Calculated properties

Formula, Space group, Case, Theory, Remark, Result, lab value
InGaAlAs3, Imm2, -, PBE, doubtful: the gap is so narrow that the bands may be inverted, orientationally averaged effective hole mass (harmonic average) 0.066 m_0, -
K3SbCl6, Fm-3m, -, r²SCAN, -, orientationally averaged effective hole mass (harmonic average) 1.532 m_0, -
Ga2AlBAs4, Pm, -0.75% uniaxial strain along [100], revPBE+D3(BJ), -, orientationally averaged effective hole mass (harmonic average) 0.126 m_0, -
Hf3S4Se2, -, "sheet, in-plane ε_xx = ε_yy = -1.5%", WC, -, orientationally averaged effective hole mass (harmonic average) 0.202 m_0, -
Y4AsO4Cl, P2/m, -, LDA, -, orientationally averaged effective hole mass (harmonic average) 0.662 m_0, -
AgSbO2, Pmc2_1, -, LDA, -, orientationally averaged effective hole mass (harmonic average) 0.359 m_0, -
ordered Ga0.8Al0.2As, Imm2, -, revPBE+D3(BJ), -, orientationally averaged effective hole mass (harmonic average) 0.113 m_0, -
LiBiO3, R-3c, -, SCAN, doubtful, orientationally averaged effective hole mass (harmonic average) 2.492 m_0, -
ZnSe, R3m, on the lattice of ZnS, LDA, -, orientationally averaged effective hole mass (harmonic average) 0.281 m_0, "unstrained ZnSe (zincblende, F-43m): hole mass = 0.6 m_e (300 K)"
Ba2ZrTiO6, Fm-3m, "(001) biaxial strain, ε_∥ = +1.5%, ε_⊥ = 0", PBEsol, doubtful, orientationally averaged effective hole mass (harmonic average) 1.223 m_0, -
ordered Ge0.3Si0.7, Cm, uniaxially strained by -1.6% along [010], RPBE, -, orientationally averaged effective hole mass (harmonic average) 0.182 m_0, -
InGaScAlO6, Cm, -, PBEsol, doubtful, orientationally averaged effective hole mass (harmonic average) 2.741 m_0, -
K6ZnTe4, P6_3mc, -, LDA, -, orientationally averaged effective hole mass (harmonic average) 0.688 m_0, -
GeSc4Te7, P-3m1, -, WC, -, orientationally averaged effective hole mass (harmonic average) 0.384 m_0, -
SnSi4C5, R3m, -1% biaxial strain in the (0001) plane, PBE, -, orientationally averaged effective hole mass (harmonic average) 0.609 m_0; E_strain 3.681 meV per atom; ⟨σ_∥⟩ (tension positive) -5.088 GPa, -
Sr2HfTiO6, P4/mmm, uniaxially strained by -0.5% along [100], PBEsol, doubtful, orientationally averaged effective hole mass (harmonic average) 1.220 m_0, -